Computed values

When Au substituting for Hg in RbHgSbSe<sub>3</sub> in No. 14 (1 in 4) is calculated with HSE, the substitutional energy is 1.32 eV.